Calculated properties

Pb₂Ge₇Si₃ (P3m1) / PET-OMat-S (machine-learned potential) / atomic volume: 26 Å^3/atom
Nb₅Ir (Cmmm) / r2SCAN-L / atomic volume: 17 Å^3/atom
BaGa₃Si (I4mm) / PET-MAD-S 1.6 (machine-learned potential) / atomic volume: 22 Å^3/atom
V₄GaGeC₂ (P6̄m2) / GGA-PBEsol / atomic volume: 12 Å^3/atom
Au₅Li (P4/mmm) / GGA-PBEsol / atomic volume: 16 Å^3/atom
W3Fe5 (P4/mmm), at 1.5 GPa / r²SCAN / atomic volume: 13 Å^3/atom
Sc4RhIn (P4/mmm) / HSE / atomic volume: 21 Å^3/atom
HfSi₅C₄Ge₂ (P3m1) / HSE / atomic volume: 14 Å^3/atom
Hf2WPd (Cmmm) / HISS / atomic volume: 18 Å^3/atom
RhAgTe₄ (P2/m) / r²SCAN / atomic volume: 27 Å^3/atom
La₄Pt₂CuAg₅ (Fmm2) / r²SCAN / atomic volume: 24 Å^3/atom
Li₃AgTe (P6₃/m) / HSE / atomic volume: 23 Å^3/atom